DFT results

PBEsol gives the band of the O-H stretch of weakly hydrogen-bonded OH bonded to Si (one mode per cell) at the reacting site after the step O-H* + SiH3(NiPr2) → O-SiH3* + HNiPr2 on amorphous SiO2 surface carrying 4.1 × 10¹⁴ OH/cm² (simulation cell of 1.5 nm²) (remark: not checked against measurements; one small patch, and a learned potential made the glass; the product may have lower forms) an integrated IR absorption intensity per cell, polarised along the surface normal of 11 km/mol.